Calculated properties

amorphous InGaZnO4 (cooled at 270 K/ps), O atom (bonded to 1 In, 1 Ga and 1 Zn at 1.80 to 2.10 Å), defect-free, quenched sample 2
functional: r2SCAN
remark: such values missed their lab check; a learned potential made the glass; the sign means little, as η is near 1
¹⁷O quadrupolar coupling constant C_Q: 4.47 MHz
asymmetry parameter of the nuclear quadrupole interaction: 0.98

gaseous NbH, name: niobium monohydride
functional: ωB97M-V//ωB97X-D3(BJ)
remark: not checked against measurements
vertical IP: 6.93 eV
adiabatic IP: 6.92 eV
EA (vertical): 0.70 eV

a-HfO₂ with a surface OH coverage of 6.7 per nm², MoO2Cl2 adsorbed on a full inhibitor layer of butylphosphonic acid (bound by BuPO3H2 + OH* → PC4H10O3* + H2O; 3.3 per nm²), cell footprint 1.19 nm², gas pressure set to 10 Pa
functional: transition-state theory on ωB97M-V//r2SCAN+rVV10
remark: not checked against measurements; one patch of a glass that a learned potential made; the reference layer relaxed to a lower form; with estimated vibrations
log₁₀ of the equilibrium fractional surface coverage of the undissociated molecule at 400 °C, reactions excluded: -8.0

diamond cubic silicon, zinc on a lattice site, charge state 0, 2 unpaired spins
functional: PBEsol (partly with r2SCAN force constants) + T-matrix
remark: not checked against measurements; leaves out scattering by the defect's spin or reorientation; rough, as its electronic state depends on the k-points
frequency of resonant phonon scattering: 2.6 THz